Computed values

Calculations on the band of the O-H stretch of OH bonded to Si (one mode per cell) at the reacting site before the step In-O-H* + HfCl4 → In-O-HfCl3* + HCl (earlier: InMe3 binds at O-H and loses Me as CH4, then H2O replaces the grafted group's Me with OH, releasing CH4 (twice)) on low-cristobalite SiO₂(101) (single-silanol coverage: 4.9 nm⁻²) (slab model with a cell area of 1.6 nm²) with PBEsol (remark: not checked against measurements; rough, from few k-points) yield an infrared intensity (per cell, summed over both in-plane directions) of 410 km/mol.